First-principles data

When MoGaSb (I4mm) is calculated with DFT-r2SCAN, the cell length a is 3.461 Å, the cell parameter along the c axis is 8.617 Å, the calculated density is 9.249 g cm⁻³, the average distance from each atom to its closest neighbor is 2.769 Å and the mean interatomic distance between gallium and its 10 nearest neighbouring atoms is 2.848 Å.
We ran r²SCAN+D3(BJ) on Ti3S3SeTe2 (P31m) and found that its N(E) within ~0.2 eV of EF is 0.327 states/eV per atom.
When Ni2SnSb (P-6m2) (+2.4% biaxial strain in the (0001) plane, other dimensions held) is calculated with DFT-PBEsol, the bulk resistivity at room temperature is 8.4 μΩ-cm.
We ran DFT-HSE06 on MgLi5 (P-62m) and found that its formation energy from the elements is -0.02 eV/atom.
We ran r²SCAN+D3(BJ) on Ba4MgTe5 (R-3m) and found that its electron band mass is 0.40 m_e.
We ran HSE12 on CuAgCdSnS4 (I-4) and found that its mean atomic volume is 23.0 Å3/atom.
When ilmenite CdSnO3 (R-3) is calculated with PET-OMAD-S (machine-learned potential) (remark: without LO-TO splitting), the highest-frequency Γ mode without LO–TO splitting is 588 1/cm.
When Ga5P2As2Sb (R3m) is calculated with DFT-r2SCAN, the lowest zone-center optical phonon frequency (negative if imaginary) is 41.70 1/cm.
When NiPtAg2O4 (P2/m) (-1.5% uniaxial strain along [010]) is calculated with DFT-r2SCAN, the mean atomic volume is 12.7 Å3/atom.
When Al5P2As2Bi (R3m) (-1.5% biaxial strain in the (0001) plane) is calculated with DFT-r2SCAN, the cell length a is 3.981 Å, the cell parameter along the c axis is 50.22 Å, the calculated density is 4.016 g cm⁻³, the average distance from each atom to its closest neighbor is 2.424 Å, the smallest first-neighbour distance of aluminum is 2.361 Å and the longest Al–neighbour distance in the first coordination sphere is 2.716 Å.
When Ta5Al (Cmmm) is calculated with EAM (force field) (remark: doubtful: it relaxed to a cell whose proportions differ from the given one's by over 8%), the mean atomic volume is 18.2 Å3/atom.
We ran SOGGA on SrInGaSnO6 (R3) and found that its calculated lowest direct band-gap energy E_dir is 1.833 eV.
When In4GeSb2Se (I-42m) is calculated with DFT-PBEsol, the C44 is 26.04 GPa, the Poisson's ratio (Hill) is 0.304, the vL (polycrystal) is 3.563 km s⁻¹, the transverse wave speed cT in a polycrystalline solid is 1.892 km s⁻¹ and the Debye characteristic temperature from elastic data is 198.3 K.
When ordered BSi1.5Ge0.5P (C2) is calculated with DFT-PBEsol, the formation energy from the elements is -0.14 eV/atom.
When Ca3Sc2O7 (I4/mmm) is calculated with DFT-PBEsol, the formation energy from the elements is -2.77 eV/atom.
When WMoAgAl9 (P312) is calculated with DFT-r2SCAN, the calculated density is 5.682 g cm⁻³, the average distance from each atom to its closest neighbor is 2.735 Å, the cell length a is 4.918 Å, the cell parameter along the c axis is 8.797 Å and the average Ag-site bond length (12 nearest neighbors) is 2.783 Å.